Calculated properties

- tetragonal TiTa4Nb5 [P4/mmm]: r²SCAN d ln μ/d ln V of the magnetic moment μ 5.20, bulk modulus 173 GPa
- NiIrGa [Cm]: r²SCAN closest Ni–Ga contact distance 2.49 Å, closest Ir–Ga contact distance 2.51 Å, closest Ni–Ni contact distance 2.51 Å
- spinel CdRh2O4: r²SCAN average Bader charge of Cd 1.28 e, average Bader charge of Rh 1.36 e, average Bader charge of O -1.00 e
- ScFe6Si6 [P6/mmm]: r²SCAN interband part of Im ε(ω) at a photon energy of 3 eV 14, interband part of Im ε(ω) at a photon energy of 5 eV 13
- Au6Zn5Al [C2/m]: r²SCAN ρλ product along the least favorable axis 10.8 ×10⁻¹⁶ Ω m²
- Ba2LuNbO6 [Fm-3m]: r²SCAN ⟨V_Bader⟩(Ba) 22.6 Å^3, ⟨V_Bader⟩(Lu) 11.3 Å^3, ⟨V_Bader⟩(Nb) 8.8 Å^3, ⟨V_Bader⟩(O) 13.7 Å^3
- monoclinic BaSrHfZrO6 [P21]: r²SCAN ⟨V_Bader⟩(Ba) 22.1 Å^3, ⟨V_Bader⟩(Sr) 16.8 Å^3, ⟨V_Bader⟩(Hf) 9.8 Å^3, ⟨V_Bader⟩(Zr) 9.9 Å^3, ⟨V_Bader⟩(O) 14.0 Å^3
- monoclinic ordered Ba0.5Sr0.5O2 [C2/m]: r²SCAN bulk modulus 42.2 GPa